Calculated properties

IrF3 adsorbed on Ir(211) | rev-vdW-DF2 (remark: this method missed its lab check on binding energies; some starts fell apart, so it may be short-lived) | Gibbs adsorption energy within the harmonic approximation at 200 °C and 10 Pa -3.13 eV | Gibbs adsorption energy within the harmonic approximation at 300 °C and 10 Pa -2.84 eV | Gibbs adsorption energy within the harmonic approximation at 400 °C and 10 Pa -2.56 eV
WOF<sub>3</sub>_ads on tungsten (110) | rev-vdW-DF2 (remark: this method missed its lab check on binding energies) | Gibbs adsorption energy within the harmonic approximation at 200 °C and 10 Pa -3.07 eV | Gibbs adsorption energy within the harmonic approximation at 300 °C and 10 Pa -2.76 eV | Gibbs adsorption energy within the harmonic approximation at 400 °C and 10 Pa -2.46 eV
SiCl<sub>2</sub>F<sub>2</sub>/RhSi(011) (MnP-type, Si-terminated, axes b < a < c) | optB88-vdW//rev-vdW-DF2 (remark: the same calculation in rev-vdW-DF2 missed its lab check on binding energies) | Gibbs adsorption energy within the harmonic approximation at 200 °C and 10 Pa 0.72 eV | Gibbs adsorption energy within the harmonic approximation at 300 °C and 10 Pa 0.95 eV | Gibbs adsorption energy within the harmonic approximation at 400 °C and 10 Pa 1.19 eV
AlI3 adsorbed on Mo(111) | rev-vdW-DF2 (remark: this method missed its lab check on binding energies) | Gibbs adsorption energy within the harmonic approximation at 200 °C and 10 Pa -3.28 eV | Gibbs adsorption energy within the harmonic approximation at 300 °C and 10 Pa -3.01 eV | Gibbs adsorption energy within the harmonic approximation at 400 °C and 10 Pa -2.74 eV
MoO<sub>2</sub>I surface species on an MoSi<sub>2</sub>(112) slab (tetragonal, Si-terminated) | r2SCAN+rVV10//rev-vdW-DF2 (remark: the same calculation in rev-vdW-DF2 missed its lab check on binding energies; the surface itself rearranges) | Gibbs adsorption energy within the harmonic approximation at 200 °C and 10 Pa -3.91 eV | Gibbs adsorption energy within the harmonic approximation at 300 °C and 10 Pa -3.60 eV | Gibbs adsorption energy within the harmonic approximation at 400 °C and 10 Pa -3.30 eV
AlCl2F adsorbed on the Al/Co termination of CoAl(110) | rev-vdW-DF2 (remark: this method missed its lab check on binding energies; some starts fell apart, so it may be short-lived) | Gibbs adsorption energy within the harmonic approximation at 200 °C and 10 Pa -0.72 eV | Gibbs adsorption energy within the harmonic approximation at 300 °C and 10 Pa -0.46 eV | Gibbs adsorption energy within the harmonic approximation at 400 °C and 10 Pa -0.20 eV
SiBr<sub>2</sub> on Si-terminated Mo<sub>3</sub>Si(110) | rev-vdW-DF2 (remark: this method missed its lab check on binding energies; some starts fell apart, so it may be short-lived) | Gibbs adsorption energy within the harmonic approximation at 200 °C and 10 Pa -1.16 eV | Gibbs adsorption energy within the harmonic approximation at 300 °C and 10 Pa -0.90 eV | Gibbs adsorption energy within the harmonic approximation at 400 °C and 10 Pa -0.63 eV
SiF<sub>3</sub>I on Si-terminated NbSi<sub>2</sub>(10-12) | r2SCAN+rVV10//rev-vdW-DF2 (remark: the same calculation in rev-vdW-DF2 missed its lab check on binding energies) | Gibbs adsorption energy within the harmonic approximation at 200 °C and 10 Pa 0.85 eV | Gibbs adsorption energy within the harmonic approximation at 300 °C and 10 Pa 1.09 eV | Gibbs adsorption energy within the harmonic approximation at 400 °C and 10 Pa 1.32 eV
ZnCl<sub>2</sub>_ads on rhodium (111) | r2SCAN+rVV10//rev-vdW-DF2 (remark: the same calculation in rev-vdW-DF2 missed its lab check on binding energies; some starts fell apart, so it may be short-lived; the slab's lower magnetic state isn't used) | Gibbs adsorption energy within the harmonic approximation at 200 °C and 10 Pa -1.12 eV | Gibbs adsorption energy within the harmonic approximation at 300 °C and 10 Pa -0.89 eV | Gibbs adsorption energy within the harmonic approximation at 400 °C and 10 Pa -0.66 eV
Si(CH3)3(N(C(CH3)(NCH(CH3)2))(CH(CH3)2)) adsorbed on Co(0001) | rev-vdW-DF2 (remark: this method missed its lab check on binding energies) | Gibbs adsorption energy within the harmonic approximation at 200 °C and 10 Pa 0.44 eV | Gibbs adsorption energy within the harmonic approximation at 300 °C and 10 Pa 0.73 eV | Gibbs adsorption energy within the harmonic approximation at 400 °C and 10 Pa 1.02 eV
CH<sub>3</sub>Cl on CsCl-type RuSi(110) terminated by both Ru and Si | rev-vdW-DF2 (remark: this method missed its lab check on binding energies) | Gibbs adsorption energy within the harmonic approximation at 200 °C and 10 Pa 0.62 eV | Gibbs adsorption energy within the harmonic approximation at 300 °C and 10 Pa 0.83 eV | Gibbs adsorption energy within the harmonic approximation at 400 °C and 10 Pa 1.05 eV
CH<sub>3</sub>CH<sub>2</sub>OH_ads on ruthenium (0001) | rev-vdW-DF2 (remark: this method missed its lab check on binding energies) | Gibbs adsorption energy within the harmonic approximation at 200 °C and 10 Pa 0.36 eV | Gibbs adsorption energy within the harmonic approximation at 300 °C and 10 Pa 0.61 eV | Gibbs adsorption energy within the harmonic approximation at 400 °C and 10 Pa 0.84 eV
AlCpI2 adsorbed on Al/Sc-terminated Al3Sc(111) | r2SCAN+rVV10//rev-vdW-DF2 (remark: the same calculation in rev-vdW-DF2 missed its lab check on binding energies) | Gibbs adsorption energy within the harmonic approximation at 200 °C and 10 Pa -1.03 eV | Gibbs adsorption energy within the harmonic approximation at 300 °C and 10 Pa -0.76 eV | Gibbs adsorption energy within the harmonic approximation at 400 °C and 10 Pa -0.49 eV
AlH(CH3)Br adsorbed on Al-terminated Al3Ti(110) | r2SCAN+rVV10//rev-vdW-DF2 (remark: the same calculation in rev-vdW-DF2 missed its lab check on binding energies) | Gibbs adsorption energy within the harmonic approximation at 200 °C and 10 Pa -0.68 eV | Gibbs adsorption energy within the harmonic approximation at 300 °C and 10 Pa -0.41 eV | Gibbs adsorption energy within the harmonic approximation at 400 °C and 10 Pa -0.14 eV
SiCl3N(CH3)2 adsorbed on Ni-terminated δ-Ni2Si(100) (axes b < a < c) | rev-vdW-DF2 (remark: this method missed its lab check on binding energies) | Gibbs adsorption energy within the harmonic approximation at 200 °C and 10 Pa 0.04 eV | Gibbs adsorption energy within the harmonic approximation at 300 °C and 10 Pa 0.34 eV | Gibbs adsorption energy within the harmonic approximation at 400 °C and 10 Pa 0.63 eV
SiCl<sub>3</sub>OCH(CH<sub>3</sub>)<sub>2</sub>* on Si-terminated TiSi<sub>2</sub>(021) (C49 phase, cell with a < c < b) | r2SCAN+rVV10//rev-vdW-DF2 (remark: the same calculation in rev-vdW-DF2 missed its lab check on binding energies) | Gibbs adsorption energy within the harmonic approximation at 200 °C and 10 Pa 0.76 eV | Gibbs adsorption energy within the harmonic approximation at 300 °C and 10 Pa 1.02 eV | Gibbs adsorption energy within the harmonic approximation at 400 °C and 10 Pa 1.27 eV
cyclo[CH(SiH<sub>3</sub>)CHCHCHCH] on Si-terminated PtSi(011) (axes b < a < c) | optB88-vdW//rev-vdW-DF2 (remark: the same calculation in rev-vdW-DF2 missed its lab check on binding energies) | Gibbs adsorption energy within the harmonic approximation at 200 °C and 10 Pa -0.60 eV | Gibbs adsorption energy within the harmonic approximation at 300 °C and 10 Pa -0.31 eV | Gibbs adsorption energy within the harmonic approximation at 400 °C and 10 Pa -0.02 eV
cyclo[CHCHCHCHCHCHCHCH] adsorbed on Cu(111) | rev-vdW-DF2 (remark: this method missed its lab check on binding energies) | Gibbs adsorption energy within the harmonic approximation at 200 °C and 10 Pa -0.47 eV | Gibbs adsorption energy within the harmonic approximation at 300 °C and 10 Pa -0.20 eV | Gibbs adsorption energy within the harmonic approximation at 400 °C and 10 Pa 0.07 eV
CO<sub>2</sub>_ads on nickel (111) | optB88-vdW//rev-vdW-DF2 (remark: the same calculation in rev-vdW-DF2 missed its lab check on binding energies) | Gibbs adsorption energy within the harmonic approximation at 200 °C and 10 Pa 0.73 eV | Gibbs adsorption energy within the harmonic approximation at 300 °C and 10 Pa 0.92 eV | Gibbs adsorption energy within the harmonic approximation at 400 °C and 10 Pa 1.10 eV
CO_ads on platinum (111) | RPBE//rev-vdW-DF2 (remark: the same calculation in rev-vdW-DF2 missed its lab check on binding energies) | Gibbs adsorption energy within the harmonic approximation at 200 °C and 10 Pa -0.23 eV | Gibbs adsorption energy within the harmonic approximation at 300 °C and 10 Pa 0.01 eV | Gibbs adsorption energy within the harmonic approximation at 400 °C and 10 Pa 0.25 eV
WOI<sub>4</sub> surface species on an WSi<sub>2</sub>(112) slab (tetragonal, Si-terminated) | rev-vdW-DF2 (remark: this method missed its lab check on binding energies; the surface itself rearranges; some starts fell apart, so it may be short-lived) | Gibbs adsorption energy within the harmonic approximation at 200 °C and 10 Pa -2.20 eV | Gibbs adsorption energy within the harmonic approximation at 300 °C and 10 Pa -1.91 eV | Gibbs adsorption energy within the harmonic approximation at 400 °C and 10 Pa -1.62 eV
CO on the mixed cobalt/silicon-terminated CoSi (100) surface | optB88-vdW//rev-vdW-DF2 (remark: the same calculation in rev-vdW-DF2 missed its lab check on binding energies) | Gibbs adsorption energy within the harmonic approximation at 200 °C and 10 Pa -0.88 eV | Gibbs adsorption energy within the harmonic approximation at 300 °C and 10 Pa -0.65 eV | Gibbs adsorption energy within the harmonic approximation at 400 °C and 10 Pa -0.42 eV
Al(C<sub>2</sub>H<sub>5</sub>)<sub>3</sub> adsorbate on Al-terminated γ-TiAl (110) | optB88-vdW//rev-vdW-DF2 (remark: the same calculation in rev-vdW-DF2 missed its lab check on binding energies; some starts fell apart, so it may be short-lived) | Gibbs adsorption energy within the harmonic approximation at 200 °C and 10 Pa 0.33 eV | Gibbs adsorption energy within the harmonic approximation at 300 °C and 10 Pa 0.63 eV | Gibbs adsorption energy within the harmonic approximation at 400 °C and 10 Pa 0.93 eV
AlH2(hfac) adsorbed on Al-terminated θ-CuAl2(001), hfac: hexafluoroacetylacetonate | RPBE//rev-vdW-DF2 (remark: the same calculation in rev-vdW-DF2 missed its lab check on binding energies) | Gibbs adsorption energy within the harmonic approximation at 200 °C and 10 Pa 0.41 eV | Gibbs adsorption energy within the harmonic approximation at 300 °C and 10 Pa 0.72 eV | Gibbs adsorption energy within the harmonic approximation at 400 °C and 10 Pa 1.03 eV
cyclo[CH(SiCl3)CHCHCHCH] adsorbed on Si-terminated TaSi2(10-12) | r2SCAN+rVV10//rev-vdW-DF2 (remark: the same calculation in rev-vdW-DF2 missed its lab check on binding energies) | Gibbs adsorption energy within the harmonic approximation at 200 °C and 10 Pa 0.03 eV | Gibbs adsorption energy within the harmonic approximation at 300 °C and 10 Pa 0.34 eV | Gibbs adsorption energy within the harmonic approximation at 400 °C and 10 Pa 0.64 eV
Ni(CH2CHCH2)Cp adsorbed on Ni/Si-terminated NiSi(010) (axes b < a < c) | optB88-vdW//rev-vdW-DF2 (remark: the same calculation in rev-vdW-DF2 missed its lab check on binding energies) | Gibbs adsorption energy within the harmonic approximation at 200 °C and 10 Pa -0.81 eV | Gibbs adsorption energy within the harmonic approximation at 300 °C and 10 Pa -0.52 eV | Gibbs adsorption energy within the harmonic approximation at 400 °C and 10 Pa -0.24 eV
Al(Me-amd)(C<sub>2</sub>H<sub>5</sub>)<sub>2</sub> adsorbed on Al/Rh-terminated RhAl(110), Me-amd: N,N'-dimethylacetamidinate | r2SCAN+rVV10//rev-vdW-DF2 (remark: the same calculation in rev-vdW-DF2 missed its lab check on binding energies) | Gibbs adsorption energy within the harmonic approximation at 200 °C and 10 Pa -0.36 eV | Gibbs adsorption energy within the harmonic approximation at 300 °C and 10 Pa -0.01 eV | Gibbs adsorption energy within the harmonic approximation at 400 °C and 10 Pa 0.33 eV
Al(CH<sub>3</sub>CH(CH<sub>2</sub>)CH<sub>3</sub>)Cl<sub>2</sub> adsorbed at the (100) face of RuAl with Al termination | optB88-vdW//rev-vdW-DF2 (remark: the same calculation in rev-vdW-DF2 missed its lab check on binding energies) | Gibbs adsorption energy within the harmonic approximation at 200 °C and 10 Pa -1.02 eV | Gibbs adsorption energy within the harmonic approximation at 300 °C and 10 Pa -0.73 eV | Gibbs adsorption energy within the harmonic approximation at 400 °C and 10 Pa -0.44 eV
atomic I adsorbed on Sc/Si-terminated ScSi(010) (axes c < a < b) | optB88-vdW//rev-vdW-DF2 (remark: the same calculation in rev-vdW-DF2 missed its lab check on binding energies; the program warned about an electronic state) | Gibbs adsorption energy within the harmonic approximation at 200 °C and 10 Pa -2.93 eV | Gibbs adsorption energy within the harmonic approximation at 300 °C and 10 Pa -2.73 eV | Gibbs adsorption energy within the harmonic approximation at 400 °C and 10 Pa -2.53 eV
cyclo[CH(SiCl3)CHCHCHCH] adsorbed on Si-terminated CoSi2(111) | rev-vdW-DF2 (remark: this method missed its lab check on binding energies) | Gibbs adsorption energy within the harmonic approximation at 200 °C and 10 Pa 0.62 eV | Gibbs adsorption energy within the harmonic approximation at 300 °C and 10 Pa 0.90 eV | Gibbs adsorption energy within the harmonic approximation at 400 °C and 10 Pa 1.18 eV
CH<sub>3</sub>I on Si-terminated NiSi<sub>2</sub>(111) | r2SCAN+rVV10//rev-vdW-DF2 (remark: the same calculation in rev-vdW-DF2 missed its lab check on binding energies) | Gibbs adsorption energy within the harmonic approximation at 200 °C and 10 Pa 0.69 eV | Gibbs adsorption energy within the harmonic approximation at 300 °C and 10 Pa 0.90 eV | Gibbs adsorption energy within the harmonic approximation at 400 °C and 10 Pa 1.11 eV